Calculated properties

| Crystal | Symmetry | System | Functional | Remark | Axial ⁹¹Zr hyperfine coupling b (A∥ = a + 2b) [MHz] |
|---|---|---|---|---|---|
| HZO | Pc, No. 7 | (W_{Hf} + V_{O}) complex, polar orthorhombic phase, Hf and Zr in alternate (001) planes, charge 0, spin 1, on the O site with 2 Hf and 2 Zr at a mean 2.19 Å, about C1 symmetry, nucleus: Zr with 6 O at 2.07 to 2.21 Å, 3.33 Å from the atom with the most spin | PBEsol on HSE06 geometries | hardly checked against measurements for such a metal; the isotropic part lacks core polarization | 0.71 |
| α-alumina | - | (Mg_{Al} + Zr_{Al}) complex, charge -1, spin 1/2, about C1 symmetry, nucleus: Zr with 6 O at 1.97 to 2.21 Å, part of the defect and with the most spin | PBEsol on HSE06 geometries | hardly checked against measurements for such a metal; the orbital term is left out, and may be large; the isotropic part lacks core polarization | 27.3 |
| monoclinic zirconia | - | (Si_{Zr} + O_{i}) complex, charge -1, spin 1/2, about C1 symmetry, nucleus: Zr with 8 O at 2.07 to 2.40 Å, 2.26 Å from the atom with the most spin | hybrid DFT (HSE06) | this charge is never the stable one; the isotropic part lacks core polarization | 0.38 |